HfSiC2 [P63mc] by r2SCAN+rVV10 -> directional harmonic mean hole mass ⟨1/m<sub>h</sub>*⟩⁻¹ 0.496 m_e
Cu<sub>2</sub>AlBS<sub>4</sub> [I-4], +1.6% (001) biaxial strain, out-of-plane dimension fixed by optB86b-vdW -> calculated E<sub>g</sub> 1.94 eV